Computed values

According to hybrid DFT (HSE06), Cu9Cd3SnSb3S13 (R3, #146) has a net moment of 0.0 μB per atom.

At the DFT (r2SCAN) level, WRh2 (P2_1/m, #11) shows a net moment of 0.0 μB per atom.

According to DFT (r2SCAN), ThMn2Ge2 (I4/mmm, #139) has a net moment of 0.0 μB per atom.

According to r2SCAN+rVV10, SrCuAsH (P4/nmm, #129) has a net moment of 0.0 μB per atom.

At the DFT (r2SCAN) level, MgTiNi2Bi2 (I-42d, #122) shows a net moment of 0.0 μB per atom.

According to DFT (r2SCAN), LiIr3O8 (Cmmm, #65) has a net moment of 0.0 μB per atom.

At the r2SCAN+rVV10 level, Ba3CaCe3ThAs8 (R-3m, #166) shows a net moment of 0.0 μB per atom.

According to DFT (r2SCAN), Li4CuZnSi2 (I-42d, #122) has a net moment of 0.0 μB per atom.

At the DFT (r2SCAN) level, Ni4H3 (Cmmm, #65) (remark: the magnetic order is undecided) shows a net moment of 0.0 μB per atom.

According to DFT (r2SCAN), Ca2Th3P4 (R-3m, #166) has a net moment of 0.0 μB per atom.

At the DFT (r2SCAN) level, PtTl2 (Fm-3m) shows a net moment of 0.0 μB per atom.

According to hybrid DFT (HSE06), Cs2WOF6 (Cm, #8) has a net moment of 0.0 μB per atom.

At the DFT (r2SCAN) level, Cs3K3Pd2PtC6 (Cm) shows a net moment of 0.0 μB per atom.

At the DFT (r2SCAN) level, InSnO2 (I4mm, #107) shows a net moment of 0.0 μB per atom.

According to r2SCAN+rVV10, CuTe2 (P-3m1, #164) has a net moment of 0.0 μB per atom.

At the DFT (r2SCAN) level, PtGe2P2 (P2_1/c, #14) shows a net moment of 0.0 μB per atom.